Ru₃IrGa₄ [No. 47] / r²SCAN / Ru 4d orbital occupancy per atom 7.5 / occupied Ru 4d band center relative to the Fermi level -2.05 eV / Ir 5d orbital occupancy per atom 8.1 / occupied Ir 5d band center relative to the Fermi level -2.92 eV / Ga 4s orbital occupancy per atom 0.9 / occupied Ga 4s band center relative to the Fermi level -7.65 eV
K4Mo5O15(SeO3)2·2H2O [C2] / r²SCAN / Se 4p orbital occupancy per atom 2.1 / occupied Se 4p band center relative to the valence band maximum -4.75 eV / O 2p orbital occupancy per atom 4.8 / occupied O 2p band center relative to the valence band maximum -2.50 eV
Rb₂(H₃PO₄)(SeO₄) [No. 7] / r²SCAN / Se 4p orbital occupancy per atom 1.4 / occupied Se 4p band center relative to the valence band maximum -4.70 eV / O 2p orbital occupancy per atom 5.0 / occupied O 2p band center relative to the valence band maximum -2.28 eV
ZnMnCrS₄ [No. 74] / r²SCAN / Zn 3d orbital occupancy per atom 10 / occupied Zn 3d band center relative to the Fermi level -7.33 eV / Mn 3d orbital occupancy per atom 5.2 / occupied Mn 3d band center relative to the Fermi level -3.67 eV / Cr 3d orbital occupancy per atom 4.7 / occupied Cr 3d band center relative to the Fermi level -2.82 eV
C15H9F5N2O3 [P-1] / r²SCAN+rVV10 / N 2p orbital occupancy per atom 2.7 / occupied N 2p band center relative to the valence band maximum -6.23 eV / F 2p orbital occupancy per atom 5.2 / occupied F 2p band center relative to the valence band maximum -6.11 eV
HfNiPtAl [No. 216] / r²SCAN / Hf 5d orbital occupancy per atom 3.1 / occupied Hf 5d band center relative to the Fermi level -3.54 eV / Ni 3d orbital occupancy per atom 8.9 / occupied Ni 3d band center relative to the Fermi level -1.94 eV / Pt 5d orbital occupancy per atom 8.9 / occupied Pt 5d band center relative to the Fermi level -4.60 eV
SnBF₄ [No. 14] / r²SCAN / F 2p orbital occupancy per atom 5.5 / occupied F 2p band center relative to the Fermi level -6.19 eV
CaPbSiO₅ [No. 15] / r²SCAN / Pb 6s orbital occupancy per atom 0.9 / occupied Pb 6s band center relative to the valence band maximum -7.12 eV / Pb 6p orbital occupancy per atom 0.9 / occupied Pb 6p band center relative to the valence band maximum -3.67 eV / Si 3p orbital occupancy per atom 0.9 / occupied Si 3p band center relative to the valence band maximum -3.53 eV
CaHf2TeO8 [Cmmm] / r²SCAN / Hf 5d orbital occupancy per atom 1.7 / occupied Hf 5d band center relative to the valence band maximum -3.19 eV / Te 5s orbital occupancy per atom 0.7 / occupied Te 5s band center relative to the valence band maximum -9.60 eV / Te 5p orbital occupancy per atom 1.2 / occupied Te 5p band center relative to the valence band maximum -5.72 eV
Al9CrO12(BO3)2 [P1] / r²SCAN+U / O 2p orbital occupancy per atom 5.1 / occupied O 2p band center relative to the valence band maximum -3.76 eV
C₈H₈BrNOTe [No. 15] / r²SCAN+rVV10 / C 2p orbital occupancy per atom 2.8 / occupied C 2p band center relative to the valence band maximum -4.78 eV / H 1s orbital occupancy per atom 0.6 / occupied H 1s band center relative to the valence band maximum -4.97 eV / O 2p orbital occupancy per atom 4.2 / occupied O 2p band center relative to the valence band maximum -4.88 eV
Sr₃Rh₄Si₄ [No. 217] / r²SCAN / Rh 4d orbital occupancy per atom 8.5 / occupied Rh 4d band center relative to the Fermi level -2.97 eV / Si 3p orbital occupancy per atom 3.0 / occupied Si 3p band center relative to the Fermi level -3.08 eV
ThReB₄ [No. 65] / r²SCAN / Th 6d orbital occupancy per atom 2.5 / occupied Th 6d band center relative to the Fermi level -4.33 eV / Th 5f orbital occupancy per atom 0.7 / occupied Th 5f band center relative to the Fermi level -2.42 eV / Re 5d orbital occupancy per atom 5.7 / occupied Re 5d band center relative to the Fermi level -3.14 eV
laitakarite (Bi₄Se₂S) / r²SCAN+rVV10 / Bi 6s orbital occupancy per atom 1.9 / occupied Bi 6s band center relative to the Fermi level -10.88 eV / Bi 6p orbital occupancy per atom 2.7 / Se 4p orbital occupancy per atom 4.5 / occupied Se 4p band center relative to the Fermi level -3.40 eV / S 3p orbital occupancy per atom 4.7
ZnSn₃Sb₄ [No. 160] / r²SCAN+rVV10 / Sb 5s orbital occupancy per atom 1.7 / occupied Sb 5s band center relative to the Fermi level -9.46 eV / Sb 5p orbital occupancy per atom 3.6 / occupied Sb 5p band center relative to the Fermi level -2.83 eV
ScRh₄CuIn₂ [No. 123] / r²SCAN / Sc 3d orbital occupancy per atom 1.7 / occupied Sc 3d band center relative to the Fermi level -2.46 eV / Rh 4d orbital occupancy per atom 8.5 / occupied Rh 4d band center relative to the Fermi level -2.13 eV / Cu 3d orbital occupancy per atom 9.7 / occupied Cu 3d band center relative to the Fermi level -2.16 eV